DFT results

Crystal	System	Theory	Remark	Result
α-quartz SiO2(10-10) with 7.6 vicinal OH/nm²	C atom (in C5H16NSi, which has no bond to the surface; bonded to 3 H and Si; C-Si 1.85 Å; one of 2 alike) of reacted SiMe3(NMe2) (turned into C5H16NSi (with H from the slab, with no bond to the surface)), coverage 0.76 per nm²	PBEsol ΔSCF on r2SCAN+rVV10 geometries	its lab check passed, but had no case like this; other products may be lower	C 1s BE (vs. E_vac of the adsorbate-free surface, one-point calibration to experiment) 290.41 eV
single Mn atom adsorbed on Cu(111) at a biaxial strain of −3%	-	r2SCAN+rVV10	-	d_min(adatom–Cu) at the lowest-energy adsorption site 2.47 Å; Δz from the clean surface's topmost atom, at the most stable binding site 1.97 Å; QTAIM (Bader) charge at the minimum-energy site 0.62 e; absolute value of the Hirshfeld-projected spin moment on the adatom, most stable site 4.88 Bohr magnetons; hcp−fcc hollow-site energy difference 0.012 eV